r2SCAN gives Cu at the Σ13(510)[001] symmetric tilt GB in bcc Mo (interstitial segregant, 1.32 atoms/nm² of boundary) a d_min(Cu-Mo) of 2.48 Å, a Bader charge of the Cu solute of -0.81 e and an expansion normal to the boundary relative to the clean boundary of 0.12 Å.
r2SCAN gives the fcc Cu(111) / bcc Mo(110) junction (the lowest in energy of 3 small samples, listed from the bottom up, matched at 10:8 surface cells, strained by up to 0.9%, each crystal's close-packed rows turned from the last one's by 6°, with about 25% of the atoms exchanged at random between the two interfacial planes) (remark: the mixing is imposed, and needn't be stable) a min. interfacial d(Cu-Mo) (bottom Cu to top Mo) of 2.46 Å.